{"compound": "C interstitial near the Al₂O₃/4H-SiC(0001) interface", "system": "C-face (0001̄) 4H-SiC/a-Al₂O₃ interface 2, 1.7 Å into the Al₂O₃, 1 Al + 2 O bonds when charged 0, 2 Al + 1 O bonds when charged -4", "method": "TASK", "remark": "one site in one model; includes a wider rearrangement of the stack; involves a charge that breaks a bond of the interface's own; the defect moves or rebonds away from this site; not converged with the cell's size; the same calculation in HSE06 missed its lab check", "thermodynamic transition level ε(-2/-4) relative to the 4H-SiC valence band maximum [eV]": 2.06}
{"compound": "O vacancy with added NH near the interface of SiO2 on the polar faces of 4H-SiC (model 3)", "system": "0.8 Å from interface 1 on the amorphous SiO₂ side, Si-face (0001) 4H-SiC/SiO₂ interface", "method": "HSE", "remark": "one site in one model; one charge is only metastable; the passivant doesn't stay bonded at the defect; its rebonding leaves an atom further out short of a bond; this method missed its lab check", "thermodynamic transition level ε(+1/0) relative to the 4H-SiC valence band maximum [eV]": -0.76, "thermodynamic transition level ε(0/-1) relative to the 4H-SiC valence band maximum [eV]": 3.76, "thermodynamic transition level ε(-1/-2) relative to the 4H-SiC valence band maximum [eV]": 3.16}